Crystal & Space group & Functional & Result \\
\hline
NaAlHfPbO$_6$ & R3 & r²SCAN+rVV10 & volume 11.7 Å³ per atom \\
MgGeN$_2$ & R3m & HSE06 & mean electron mass 0.19 electron masses \\